First-principles data

Al3Ho [R-3m] by DFT-r2SCAN → elastic constant (C11) 135 GPa, elastic constant (C12) 35.6 GPa, elastic constant (C13) 54.7 GPa, elastic constant (C33) 173 GPa, elastic constant (C44) 78.0 GPa, elastic constant (C14) -3.0 GPa
InAs3 [R-3m] by DFT-r2SCAN → elastic constant (C11) 106 GPa, elastic constant (C12) 43.3 GPa, elastic constant (C13) 25.8 GPa, elastic constant (C33) 61.3 GPa, elastic constant (C44) 12.3 GPa, elastic constant (C14) -0.2 GPa
Al2Cu3Ti [P63/mmc] by DFT-r2SCAN → elastic constant (C11) 248 GPa, elastic constant (C12) 116 GPa, elastic constant (C13) 74.6 GPa, elastic constant (C33) 231 GPa, elastic constant (C44) 60.6 GPa
Y2Mg2Pd3 [C2/m] by DFT-r2SCAN → elastic constant (C11) 108 GPa, elastic constant (C12) 76.4 GPa, elastic constant (C13) 56.8 GPa, elastic constant (C22) 104 GPa, elastic constant (C23) 57.1 GPa, elastic constant (C33) 93.3 GPa
AlPdSrZn2 [Imm2] by DFT-r2SCAN → elastic constant (C44) 35.6 GPa, elastic constant (C55) 31.9 GPa, elastic constant (C66) 14.2 GPa
B2O6ScY [R-3] by DFT-r2SCAN → elastic constant (C11) 310 GPa, elastic constant (C12) 127 GPa, elastic constant (C13) 111 GPa, elastic constant (C33) 186 GPa, elastic constant (C44) 69.3 GPa, elastic constant (C14) 28.9 GPa
B4CrV3 [Pmm2] by DFT-r2SCAN → elastic constant (C44) 235 GPa, elastic constant (C55) 232 GPa, elastic constant (C66) 294 GPa
Cs5FeO4 [P21/c] by r2SCAN+U+rVV10 → elastic constant (C46) -1.7 GPa
AgMnO7P2 [P21/c] by r2SCAN+U → elastic constant (C46) -8.1 GPa
GaGeLi3O5 [Pna21] by DFT-r2SCAN → elastic constant (C11) 153 GPa, elastic constant (C12) 58.2 GPa, elastic constant (C13) 51.7 GPa, elastic constant (C22) 134 GPa, elastic constant (C23) 49.1 GPa, elastic constant (C33) 155 GPa
BaLa5S6 [C2/m] by r2SCAN+rVV10 → elastic constant (C11) 132 GPa, elastic constant (C12) 43.1 GPa, elastic constant (C13) 63.0 GPa, elastic constant (C22) 133 GPa, elastic constant (C23) 63.2 GPa, elastic constant (C33) 112 GPa
Cr(N2H5)2(SO4)2 [P-1] by r2SCAN+rVV10 → elastic constant (C45) 0.1 GPa, elastic constant (C46) 2.3 GPa, elastic constant (C56) 4.3 GPa
Ga2AlAsTe3 [Cm] by r2SCAN+rVV10 → elastic constant (C46) 6.0 GPa
B2NbNi [Pnma] by DFT-r2SCAN → elastic constant (C11) 511 GPa, elastic constant (C12) 200 GPa, elastic constant (C13) 129 GPa, elastic constant (C22) 503 GPa, elastic constant (C23) 173 GPa, elastic constant (C33) 556 GPa
NdS6Y3 [P21/m] by DFT-r2SCAN → elastic constant (C46) 0.3 GPa
C12H28O4P2PtS4 [P-1] by r2SCAN+rVV10 → elastic constant (C24) 0.9 GPa, elastic constant (C25) 1.8 GPa, elastic constant (C26) 0.1 GPa, elastic constant (C34) -2.1 GPa, elastic constant (C35) -0.1 GPa, elastic constant (C36) 0.1 GPa